Computed values

We ran DFT-PBEsol on CuPt-type In0.5Ga0.5As (biaxially strained by +3.6% in the (0001) plane) (remark: without LO-TO splitting) and found that its highest-frequency Γ mode without LO–TO splitting is 245 1/cm.
When Pb2InSbO6 (P4/mmm) is calculated with DFT (LDA), the formation energy from the elements is -1.54 eV/atom.
We ran DFT-PBE on Sr2PbHf3O9 (P4/mmm) (remark: without LO-TO splitting) and found that its highest-frequency Γ mode without LO–TO splitting is 767 1/cm.
When tetragonal lead titanate (P4mm, tetragonal) (-3.6% biaxial strain in (001), no Poisson relaxation) is calculated with DFT-HSE06, the theoretical direct gap Eg,dir is 3.643 eV.